Calculated properties

| Compound | Space group | Case | Theory | Result | experiment |
|---|---|---|---|---|---|
| CuScSrSSe2 (110) | Cmcm, orthorhombic | 11.2 Å film | GGA-PBEsol | calculated smallest direct gap 1.167 eV | - |
| yttrium scandate (10-11) | R-3, rhombohedral | 18.2 Å film | AM05 | calculated smallest direct gap 3.772 eV | - |
| TaAsO5 | - | film, in (100) orientation,, about 10 Å thick (on the ordered crystal's own axes), with S for the outermost O | sX-LDA | calculated smallest direct gap 1.918 eV | - |
| Y5P4Sb (11-20) | R-3m, rhombohedral | 4.0 Å film | rev-vdW-DF2 | calculated smallest direct gap 0.901 eV | - |
| Li4NaNBr2 | R-3m, rhombohedral | - | MGGAC | calculated smallest direct gap 2.749 eV | - |
| NaAg2TlSe2 | P-3m1 | (11-20) surface, 6.7 Å film | r²SCAN | calculated smallest direct gap 1.127 eV | - |
| rubidium hexachlorotellurate (101) | I4/m, tetragonal | 5.9 Å film | DFT-LDA | calculated smallest direct gap 3.021 eV | - |
| Li2KF3 (100) | I4/mmm, tetragonal | 7.5 Å film | r²SCAN | calculated smallest direct gap 7.066 eV | - |
| ZnMgSi2O6 (001) | C2/c, monoclinic | 5.0 Å film | HSE | calculated smallest direct gap 4.562 eV | - |
| ScSeS | C2/m | (001) surface, 5.0 Å film | HSE | calculated smallest direct gap 2.249 eV | - |
| CdNa2GeO4 (100) | I-4, tetragonal | 10.3 Å film | HSE | calculated smallest direct gap 3.314 eV | - |
| Ga2AlB2As5 | R3m | - | HSE | calculated smallest direct gap 0.932 eV; hole mass (harmonic mean over directions) 0.207 m_e | - |
| MgCd4S3Se2 | R3m | (11-20) surface, 8.3 Å film | HISS | calculated smallest direct gap 3.012 eV | - |
| GaInSc3N5 (010) | Imm2, orthorhombic | 6.8 Å film | HSE | calculated smallest direct gap 1.976 eV | - |
| Ca3N2 | C2/m | (100) surface, 12.1 Å film | HSE | calculated smallest direct gap 1.233 eV | bulk Ca3N2 (α, anti-bixbyite, Ia-3): band gap = 1.55 eV |
| Mg5S4Se (100) | I4/mmm, tetragonal | 7.4 Å film | rSCAN | calculated smallest direct gap 1.637 eV | - |